When an ordered monolayer of the carboxylic acid C19H38O2 (R-COOH → RCOO* + H*, R = octadecyl, H* on a surface anion) on bare α-Al2O3(1-102) is calculated with optB88-vdW on rev-vdW-DF2 geometries (remark: this kind of calculation missed its lab check), the surface coverage giving the lowest energy per molecule, out of 2.74 and 4.11 is 4.11 molecules/nm².

When an ordered monolayer of the phosphonic acid C18H39O3P (R-PO(OH)2 → RPO3* + H2, R = octadecyl) on unmodified aluminum (111) is calculated with r2SCAN+rVV10 on rev-vdW-DF2 geometries (remark: this kind of calculation missed its lab check; at one density or more, the molecules pull a cation off the surface, and may etch it), the SAM packing density with the lowest energy per adsorbate (3.63 vs 4.15 vs 4.84) is 4.84 molecules/nm².